Simulation summary

- ZrSi2 (C2/c), Y substituting for Zr, 1 in 10: DFT (r2SCAN) length of lattice vector a 3.704 Å, length of lattice vector b 15.04 Å, cell parameter along the c axis 3.670 Å, average distance from the impurity site to the 10 nearest atoms 2.876 Å, relative variation of the volume per atom 1.645 %